[DFT (PBE)] Hf₂Li₆O₇ (C2/c, monoclinic): harmonic mean of the directional hole effective masses = 1.232 m_0
[DFT (PBEsol)] Li4Co3OF8 (Cm), +2% biaxial strain in the (100) plane, other dimensions held (remark: doubtful: the gap is so narrow that the bands may be inverted): harmonic mean of the directional hole effective masses = 2.077 m_0
[DFT (r2SCAN)] Sr2MgWO6 (Fm-3m), at 2 GPa (remark: doubtful): harmonic mean of the directional hole effective masses = 1.325 m_0
[DFT-LDA] ordered Al₀.₅Ga₀.₅P₀.₇₅As₀.₂₅ (Pm, monoclinic), uniaxial ε_[100] = +1.6%, ε_⊥ = 0: harmonic mean of the directional hole effective masses = 0.284 m_0, strain energy = 2.897 meV/atom, σ_uniaxial (tensile > 0) = 2.794 GPa